crystal	case	method	remark	formation energy of the Mo vacancy [eV]
Mo self-diffusion along the coincidence interface of Mo(110) with Ti(0001)	matched at 15:14 surface cells, rotated by 0.4°, Ti strained by 1.4% and -0.6%	PBEsol	the same calculation in r2SCAN missed its lab check; an idealized interface; metastable, as the host can rebuild around the defect	2.69